r2SCAN gives an O vacancy near the interface of Al2O3 on Ge(001) (6.0 Å into the amorphous Al2O3 from interface 2, the lower (001) face of Ge against Al2O3, at a site bonded to 3 Al) (remark: one site in one model; one charge is only metastable; not converged with the cell's size; the same calculation in HSE06 missed its lab check) a trap energy ET − EV for the +1/0 transition, referenced to the Ge valence band of 1.33 eV.